Simulation summary

* FrLi2As (space group Pmmn, #59), (010) face, 7.0 Å slab: r2SCAN+D3(BJ)+SOC electron affinity χ 1.8 eV
* Ti2PdS6 (space group P-1, #2), two-dimensional (2D) nanosheet, layer count 3: rVV10 electron affinity χ 5.5 eV
* Mo2Se3Te, neutral Te vacancy in a sheet, 36-atom cell: HSE12s (remark: doubtful) electron affinity χ 4.4 eV
* PbSn4S5 (space group I4, #79), (100) face, 9.1 Å slab: AM05 electron affinity χ 3.4 eV
* RbMgSb (space group P4/nmm), (100) surface, 12.1 Å film: TM electron affinity χ 2.6 eV
* Cs2CuAuI6 (space group I4/mmm), (100) surface, 8.1 Å film: PBEsol electron affinity χ 4.9 eV
* RbCdIrCl6 (space group P312), (11-20) surface, 6.5 Å film: r2SCAN+rVV10 electron affinity χ 5.3 eV
* FeSbSe (space group P2_1/c, #14), (100) face, 11.3 Å slab: HISS electron affinity χ 4.2 eV